Simulation summary

Compound & Space group & Method & Result & experimental value \\
\hline
monoclinic Mn2O(OH)Br2 & No. 6 & r2SCAN+rVV10 & calculated electronic band gap 0.55 eV & - \\
γ-Li2BeSiO4 & - & r2SCAN meta-GGA & elastic shear modulus 69.8 GPa; modulus of elasticity in tension 174 GPa & - \\
tetragonal CaMg2BN3 & No. 123 & GGA-PBE & mean atomic volume 12.5 A^3/atom & - \\
monoclinic sodium cobalt oxide (Na4CoO3) & No. 9 & GGA-PBE & largest atomic magnetic moment 2.16 Bohr magnetons; net magnetization 0.00 T; energy of the lowest non-ferromagnetic order relative to the ferromagnetic state -4 meV per magnetic atom & - \\
MnIn2O4 & Fd-3m & GGA-PBE & density ρ 6.10 g/cc; ΔE vs. competing phases 47 meV/atom; cohesive energy Ec 4.48 eV per atom & - \\
rhombohedral BaPd3As2Te2 & No. 166 & r2SCAN+rVV10 & mean atomic volume 26.6 A^3/atom & - \\
orthorhombic rubidium cobalt oxide (RbCoO2) & No. 29 & r2SCAN+U & largest atomic magnetic moment 2.66 Bohr magnetons; net magnetization 0.00 T; energy of the lowest non-ferromagnetic order relative to the ferromagnetic state -122 meV per magnetic atom & - \\
cubic Ca2CdPb intermetallic & No. 225 & GGA-PBE & mean atomic volume 29.5 A^3/atom & - \\
Rb2LiGaF6 & P-3m1 & r2SCAN meta-GGA & density ρ 4.00 g/cc; ΔE vs. competing phases 30 meV/atom; cohesive energy Ec 4.19 eV per atom & - \\
hexagonal La2In intermetallic & No. 194 & r2SCAN meta-GGA & bulk modulus B0 42 GPa & - \\
Cs2PdSe4 & Pmna & r2SCAN+rVV10 & E_f -0.84 eV per atom & - \\
monoclinic Zn(HSeO3)2·2H2O & No. 14 & r2SCAN+rVV10 & E_f -1.04 eV per atom & Zn(HSeO3)2(H2O)2 (phase not stated): formation enthalpy = -1775.3 kJ/mol (single crystal, 298.15 K, solution calorimetry) \\
triclinic rubidium cobalt iodide (RbCoI4) & No. 2 & r2SCAN+U+rVV10 & density ρ 4.33 g/cc; ΔE vs. competing phases 103 meV/atom & - \\
TlYS2 & P63/mmc & HSE06 hybrid DFT & calculated minimum direct band gap 3.09 eV & - \\
ThMn12-type LuFe12 & - & r2SCAN meta-GGA & total magnetic moment per atom 2.34 μ_B/atom & - \\
YbWO4 & I41/amd & GGA-PBE & total magnetic moment per atom 0.00 μ_B/atom & - \\